Simulation summary

A neutral Sr vacancy in monoclinic BNaO$_3$Sr [P2$_1$/c, No. 14] (vs. pure elements, 48 atoms/cell) was studied in WC (remark: doubtful: it includes the strain energy of another functional's geometry), where its formation energy equals 8.61 eV.